DFT results

Q: What does r²SCAN on r²SCAN+rVV10 geometries give for a freestanding anatase (I41/amd) TiO2 (101) slab with 6 cation layers (2×1 supercell, non-passivated, 1 Mg_Ti and 1 V_O in each 39 Å² cell, dopants placed in the outermost cation layer) (remark: the same calculation in r2SCAN+rVV10 missed its lab check)?
A: The E_seg (vs. film center, < 0 favorable) is -0.728 eV per Mg.